Calculated properties

perturbation theory (r2SCAN) run on GeTe3Tl3 (R-3, no. 148), temperature: 600, bands: hse06, carriers: holes, doping: 19 finished: AMSET input high-frequency relative permittivity = 12.1
perturbation theory (r2SCAN) run on InS (indium monosulfide) (Pnnm, no. 58), temperature: 600, bands: hse06, carriers: electrons, doping: 19 finished: AMSET input high-frequency relative permittivity = 7.8
perturbation theory (r2SCAN) run on ordered Sn0.5Ge0.5Te (R3m, no. 160) finished: AMSET input high-frequency relative permittivity = 17.4
perturbation theory (r2SCAN) run on AsBi2In2Na2Sb5 (P21/m, no. 11), temperature: 600, bands: hse06, carriers: electrons, doping: 19 finished: AMSET input high-frequency relative permittivity = 13.7
perturbation theory (r2SCAN) run on CdAsP (I212121), temperature: 600, bands: hse06, carriers: electrons, doping: 19 finished: AMSET input high-frequency relative permittivity = 11.0
perturbation theory (r2SCAN) run on AlAuCuGaTe4 (I-4, no. 82), temperature: 900, bands: hse06, carriers: holes, doping: 19 finished: AMSET input high-frequency relative permittivity = 11.3
perturbation theory (r2SCAN) run on Ca2Pb (dicalcium plumbide) (Pnma, no. 62), temperature: 600, bands: hse06, carriers: electrons, doping: 19 finished: AMSET input high-frequency relative permittivity = 15.8
perturbation theory (r2SCAN) run on Ag3Ga2InSe6 (I-4, no. 82) finished: AMSET input high-frequency relative permittivity = 7.9